According to GGA-PBEsol, a (001) slab of Au1 Hf2 Pd2 (about 10 Å thick (on the ordered crystal's own axes), with Cu for the outermost Au) has a calculated band gap of 0.00 eV.
According to BEEF-vdW, Ac1 Cu1 O6 Te1 (P312, #149) has a magnetic moment of 0.22 μB per atom.
According to MVS, Co1 Mn2 Pd8 (C2/m, #12) has a density of states within about 0.4 eV of the Fermi level of 0.720 states/eV per atom, a spin polarisation near the Fermi level of -38.75 % and a largest spin moment on one atom of 4.116 μB.
According to r2SCAN+D3(BJ), a neutral In-on-Mg antisite (9-fold site) in In2 Mg5 Sr1 (Immm, #71) (24-atom cell, from the pure elements) (remark: doubtful: it includes the strain energy of another functional's geometry) has a formation energy of -0.30 eV.
According to GGA-PBEsol, a B1 Fe1 Ir1(100) slab (Fdd2, #43) (8.4 Å film) has a work function of 4.97 eV.
At the PET-MAD-S 1.6 (machine-learned potential) level, a neutral Te-on-Se antisite in Ge3 Se1 Sn1 Te3 (Cm, #8) (48-atom cell, from the pure elements) shows a formation energy of 0.19 eV.
At the PET-OMat-S (machine-learned potential) level, a Mn8 N1(111) slab (Fm-3m, #225) (12.4 Å film) shows a surface energy of 2.59 J/m².
At the GGA-PBEsol level, Fe2Pt2Ni5 (C2/m) shows a shortest distance between two atoms of 2.434 Å.
According to r2SCAN meta-GGA, the neutral H interstitial in I2 K1 O6 Rb1 (Pm, #6) (30-atom cell) (remark: doubtful: two programs disagree under PBEsol) has a largest spin moment on one atom of 0.765 μB.
According to r2SCAN meta-GGA, a neutral Ta-on-Fe antisite in As1 Fe1 Ta1 (Pnma, #62) (24-atom cell) has a density of states within about 0.4 eV of the Fermi level of 0.549 states/eV per atom.
At the GGA-PBEsol level, a neutral Pd vacancy in LaPdBi2 (C2/m) (32-atom cell, from the pure elements) shows a formation energy of 0.82 eV.
At the GGA-PBEsol level, Ir1 Pt1 Rh2 (R-3m, #166) shows an elastic Debye temperature of 419.8 K.
At the r2SCAN meta-GGA level, a Bi1 O1 S1(100) slab (I4/mmm, #139) (3.9 Å film) shows an electron affinity of 3.35 eV.
According to DFT-LDA, the (10-11) surface of RuCu2Al6 (P-3m1) (9.9 Å film) (remark: doubtful: it includes the strain energy of another functional's geometry) has a surface energy of 1.72 J/m².
According to DFT-LDA, an ordered AlP0.5As0.5(100) slab (Pmn21, #31) (9.8 Å film) has an ionization energy of 5.77 eV.
According to HSE06 hybrid DFT, the (100) surface of RbLi2F3 (I4/mmm) (9.6 Å film) has a mean distance to the nearest neighbour of 2.034 Å, a distance between the film's outermost nuclei of 7.902 Å and a shortest distance between two atoms of 1.798 Å.
According to GGA-PBEsol, a Fe1 Sb1 V1(11-20) slab (P63/mmc, #194) (8.7 Å film) (remark: doubtful) has a magnetic moment of 0.06 μB per atom.
According to GGA-PBEsol, a neutral Rb interstitial in Ca1 Cl2 I2 Rb2 (I4/mmm, #139) (35-atom cell, from the pure elements) has a formation energy of 1.41 eV.
At the SCAN level, Bi substituting for Sr (12-fold site) in Ruddlesden–Popper Sr3Ti2O7 (I4/mmm) (1 in 6) (remark: doubtful: it includes the strain energy of another functional's geometry) shows a substitution energy of 6.51 eV.
According to mBEEF, substitutional Mo on the Co site in fluorite-type cobalt disilicide (Fm-3m, #225) (1 in 8) (remark: doubtful: it includes the strain energy of another functional's geometry) has a substitution energy of 2.04 eV.
At the DSH level, a neutral Cd vacancy (next to 4 S) in Cd6S4SeTe (R3) (24-atom cell) (remark: doubtful) shows a net spin moment of the cell of 0.250 μB and a largest spin moment on one atom of 0.099 μB.
At the r2SCAN meta-GGA level, substitutional Cl on the Se site (next to 2 Mn and 3 Ni) in a sheet of Co1 Mn1 Ni1 Se3 (1 in 18) (remark: doubtful) shows a lattice constant a of 3.526 Å, a lattice constant b of 10.60 Å, a height between the outermost atoms of 3.873 Å, a mean distance from the doped site to its 5 nearest neighbours of 2.841 Å and a change in area per atom of -0.215 %.
According to HISS+SOC, a Cu1 Ge2 La2 Ni1(11-20) slab (P-6m2, #187) (6.2 Å film) has a calculated band gap of 0.00 eV.
According to HSE06 hybrid DFT, As3 Ga6 P1 Sb2 (C2, #5) has a calculated widest gap near the Fermi level of 0.916 eV and a calculated gap between filled and empty levels of 0.916 eV.